Computed values

With DFT (r2SCAN), we obtain for rhombohedral V2HO (space group R-3m) (non-spin-polarized) a ρ of 6.14 g cm⁻³, a cohesive energy E_c of 4.79 eV per atom and a density of states at the Fermi energy of 0.812 per eV per atom.
With DFT (r2SCAN), we obtain for cubic LiHg3 (space group Pm-3m) a ρ of 11.61 g cm⁻³, a formation energy with respect to competing phases of 27 meV/atom, a cohesive energy E_c of 0.93 eV per atom and a density of states at the Fermi energy of 0.33 per eV per atom.
With r2SCAN+rVV10, we obtain for hexagonal Mg2GaN (space group P63/mmc) a ρ of 3.58 g cm⁻³, a formation energy with respect to competing phases of 137 meV/atom, a cohesive energy E_c of 3.39 eV per atom and a density of states at the Fermi energy of 0.27 per eV per atom.
With DFT (r2SCAN), we obtain for Os2O3Cl2 (space group Pmmm) a ρ of 5.65 g cm⁻³, a formation energy with respect to competing phases of 157 meV/atom, a cohesive energy E_c of 4.69 eV per atom and a density of states at the Fermi energy of 0.21 per eV per atom.
Calculations on rhombohedral Sn2SeBr2 (space group R-3m) with r2SCAN+rVV10 yield a ρ of 5.11 g cm⁻³, a formation energy with respect to competing phases of 63 meV/atom and a cohesive energy E_c of 3.15 eV per atom.
Calculations on monoclinic CsRb2LuF6 (space group Pc) with DFT (r2SCAN) yield a ρ of 4.65 g cm⁻³, a formation energy with respect to competing phases of 4 meV/atom and a cohesive energy E_c of 4.73 eV per atom.
Calculations on tetragonal K2NaSbSe4 (space group I-42m) with r2SCAN+rVV10 yield a ρ of 3.85 g cm⁻³, a formation energy with respect to competing phases of -11 meV/atom and a cohesive energy E_c of 3.06 eV per atom.
Calculations on Na2PbSn (space group R3m) with r2SCAN+rVV10 yield a ρ of 5.05 g cm⁻³, a formation energy with respect to competing phases of 80 meV/atom, a cohesive energy E_c of 2.38 eV per atom and a density of states at the Fermi energy of 0.17 per eV per atom.